Computed values

* Σ29 (423)[11-2] symmetric tilt grain boundary in diamond-cubic Ge: GGA-PBEsol (remark: not checked against measurements; a lower structure may exist; the work of separation may be too high; may not be converged; may depend on the cell's size) work of separation of the interface 1.62 J m⁻²